## Mn3Ge in P63/mmc, external pressure of 12 GPa
PBEsol+DMFT results
largest lasting moment of a d shell in the paramagnet: 1.278 μB
largest instantaneous moment of a d shell: 2.281 μB
mass enhancement of the quasiparticles: 2.968

## Cr3NbZr2N6 in P3m1
PBEsol+DMFT results
largest lasting moment of a d shell in the paramagnet: 2.458 μB
largest instantaneous moment of a d shell: 2.793 μB

## TiSn3S7Te in P3m1
r²SCAN+rVV10 results
formation energy: -0.71 eV per atom

## C4H20Cl6Ir2O6 in P-1
HSE06+D3 results
calculated band gap: 3.73 eV

## La2TeS in R-3m
DFT (PBEsol) results
formation energy: -1.93 eV per atom

## Ag3AsS4 in I-42m
r2SCAN meta-GGA results
lattice constant a: 5.719 Å
lattice constant c: 11.09 Å
density: 4.822 g/cm³
mean distance to the nearest neighbour: 2.331 Å

## Cu2HfSSe2 in C2/m, -1.2% [010] uniaxial strain
HSE06 hybrid DFT results
calculated smallest direct gap: 1.597 eV
energy relative to the unstrained cell: 1.204 meV/atom
uniaxial stress, positive in tension: -1.591 GPa

## In5GaTe8 in I-4
r²SCAN-L results
density of states within about 0.4 eV of the Fermi level: 0.306 states/eV per atom

## SrZrN2 in R-3m
HSE06 hybrid DFT results
calculated band gap: 1.17 eV

## TaCo4Si5 in P4/mmm
r2SCAN meta-GGA results
formation energy: -0.25 eV per atom

## NaLiCa2Br6 in R3
HSE06 hybrid DFT results
formation energy: -2.04 eV per atom

## Rb2Al2Se3S in P1, external pressure of 3 GPa
r2SCAN meta-GGA results
calculated band gap: 3.64 eV